Calculations on Al substituting for Ir at the coincidence interface of IrAl(110) with O-terminated α-quartz SiO2(0001) (most stable site, one antisite atom per 1.27 nm², matched at 10:6 surface cells, rotated by 0°, SiO2 strained by 1.4% and -0.6%) with DFT (r2SCAN) (remark: an idealized interface, with no sites tried inside the SiO2; the partner has distorted; the host has moments that may be an artifact) yield a nearest-neighbour Al-Ir distance of the antisite atom of 2.57 Å, a shortest Al-Al bond length at the antisite atom of 2.95 Å, a Bader partial charge of the Al antisite defect atom of 2.05 e and a Voronoi volume of the Al antisite of 17.8 Å^3.